AuPd4Te in #65; r²SCAN; shear modulus G 20.0 GPa; Young's modulus of elasticity 57.5 GPa; negative ratio of transverse to axial strain 0.44; mass density 12.5 g/cc; B 148 GPa; universal anisotropy 17
C12H22N2O2S2 in #2; r2SCAN+rVV10; shear modulus G 7.0 GPa; Young's modulus of elasticity 18.2 GPa; negative ratio of transverse to axial strain 0.29; mass density 1.44 g/cc; B 13.7 GPa; universal anisotropy 3.6